Bi$_2$O$_3$ (space group Pbcn), (010) facet, 7.8 Å slab by r²SCAN+D4 (remark: doubtful: it includes the strain energy of another functional's geometry) => surface energy 0.38 J/m2
TaRuAu (space group I4mm), (110) surface, 7.0 Å film by LAK (remark: doubtful: it includes the strain energy of another functional's geometry) => surface energy 1.65 J/m2
tetragonal Heusler FeRh$_2$Sn, (100) facet, 6.1 Å slab by SOGGA (remark: doubtful: it includes the strain energy of another functional's geometry) => surface energy 2.09 J/m2
CsSrSbBr$_6$ (space group P312), (11$\bar{2}$0) facet, 11.4 Å slab by PBEsol => surface energy 0.15 J/m2
Zr6CN2 (space group P-31m), (10-10) surface, 19.6 Å film by r²SCAN+SOC (remark: doubtful: it includes the strain energy of another functional's geometry) => surface energy 1.99 J/m2
Rb2TiF5 (space group Immm), (100) surface, 10.0 Å film by HSE06 (remark: doubtful: it includes the strain energy of another functional's geometry) => surface energy 0.36 J/m2
Zr$_2$CuGe$_4$ (space group Cmcm), (001) facet, 9.4 Å slab by PBEsol => surface energy 1.71 J/m2
CaMg4Ag2 (space group P42/mnm), (001) surface, 4.5 Å film by HSE06 (remark: doubtful: it includes the strain energy of another functional's geometry) => surface energy 0.78 J/m2
CoCu5Al4 (space group C2/m), (010) surface, 5.9 Å film by EAM (force field) => surface energy 1.24 J/m2
CaZnSn (space group Pnma), (001) facet, 15.9 Å slab by MACE-MPA-0 (machine-learned potential) => surface energy 0.80 J/m2
SnS (space group P4/nmm), (001) facet, 11.8 Å slab by LDA (remark: doubtful: it includes the strain energy of another functional's geometry) => surface energy 0.22 J/m2
Ni$_3$Sb$_2$As$_2$ (space group P2$_1$/c), (010) facet, 6.4 Å slab by r2SCAN => surface energy 0.92 J/m2
KPbF$_2$Br (space group Cmcm), (100) facet, 5.9 Å slab by vdW-DF-cx (remark: doubtful: it includes the strain energy of another functional's geometry) => surface energy 0.51 J/m2
CaMgS2 (space group Cmcm), (001) surface, 13.7 Å film by rev-vdW-DF2 (remark: doubtful: it includes the strain energy of another functional's geometry) => surface energy 0.48 J/m2
Ta2AuAl (space group P4mm), (110) surface, 8.0 Å film by HSE06 (remark: doubtful: it includes the strain energy of another functional's geometry) => surface energy 2.09 J/m2
KSrRhH$_6$ (space group F$\bar{4}$3m), (110) facet, 10.8 Å slab by rev-vdW-DF2 (remark: doubtful: it includes the strain energy of another functional's geometry) => surface energy 0.51 J/m2
ordered In$_{0.8}$Al$_{0.2}$P$_{0.6}$Sb$_{0.4}$ (space group I$\bar{4}$m2), (100) facet, 8.6 Å slab by r²SCAN+D3(BJ)-ATM => surface energy 0.71 J/m2
FrLuS$_2$ (space group R$\bar{3}$m), (11$\bar{2}$0) facet, 7.9 Å slab by r2SCAN => surface energy 0.49 J/m2
CsLiCu2Br4 (space group I222), (100) surface, 9.8 Å film by HSE06 => surface energy 0.17 J/m2
Hf6Zr2N (space group Fm-3m), (111) surface, 15.4 Å film by HSE06 (remark: doubtful: it includes the strain energy of another functional's geometry) => surface energy 1.89 J/m2
CuTa$_2$O$_6$ (space group P$\bar{1}$), (100) facet, 14.6 Å slab by PBEsol (remark: not the ground state) => surface energy 0.86 J/m2
InAl$_2$PSb$_2$ (space group P3m1), (11$\bar{2}$0) facet, 10.7 Å slab by PBEsol => surface energy 0.44 J/m2
Ni$_4$Zn (space group R$\bar{3}$m), (10$\bar{1}$1) facet, 4.3 Å slab by PBEsol+SOC (remark: doubtful: it includes the strain energy of another functional's geometry) => surface energy 2.23 J/m2
ilmenite MgTiO$_3$, (10$\bar{1}$1) facet, 16.7 Å slab by PBEsol => surface energy 1.42 J/m2
Sr2YS3 (space group P-3m1), (10-10) surface, 10.5 Å film by HISS (remark: doubtful: it includes the strain energy of another functional's geometry) => surface energy 0.86 J/m2
In2S3 (space group Imm2), (100) surface, 11.8 Å film by r2SCAN => surface energy 0.42 J/m2
NiAuSn4 (space group P4/mmm), (101) surface, 7.4 Å film by r2SCAN => surface energy 0.42 J/m2
orthorhombic V$_2$O$_5$ (space group Pmmn), (100) facet, 7.1 Å slab by r²SCAN+D3(BJ)-ATM => surface energy 0.63 J/m2
MgIr4 (space group I4/m), (110) surface, 8.6 Å film by LDA (remark: doubtful: it includes the strain energy of another functional's geometry) => surface energy 3.99 J/m2
CaHgBr$_2$ (space group R$\bar{3}$m), (11$\bar{2}$0) facet, 10.4 Å slab by PET-OMat-S (machine-learned potential) => surface energy 0.17 J/m2
Mg$_5$Y (space group R32), (10$\bar{1}$0) facet, 6.4 Å slab by MEAM (force field) => surface energy 0.85 J/m2
GaAl4P4As (space group Imm2), (010) surface, 9.7 Å film by HSE06 => surface energy 0.96 J/m2